Simulation summary

bare TiN(100), reaction [C5H8N]* + Ru(EtCp)2 → EtCp* + [C5H8N]Ru(EtCp)* (Ru(EtCp)2 = bis(ethylcyclopentadienyl)ruthenium) at a full inhibitor layer of pentanenitrile (bound by BuCN → C5H8N* + ½ H2; 2.8 per nm²), less one molecule per cell,, 1.78 nm² cell, gas at 10 Pa | transition-state theory on r²SCAN+rVV10 (remark: not checked against measurements; from a constrained structure, not a true saddle; its electronic state is in doubt; the constraint may raise the top; with estimated vibrations) | log10(r$_{net}$ / s⁻¹) per site at 150 °C, competing reactions neglected: -22.3 | log10(r$_{net}$ / s⁻¹) per site at 250 °C, competing reactions neglected: -17.1 | log10(r$_{net}$ / s⁻¹) per site at 350 °C, competing reactions neglected: -14.6